First-principles data

We ran revTPSS on tetragonal NbMoV8Si6 (I-42m) (remark: doubtful: it includes the strain energy of another functional's geometry) and found that its mixing energy relative to NbV4Si3 and MoV4Si3 in the I4/mcm structure is -4.014 meV atom⁻¹.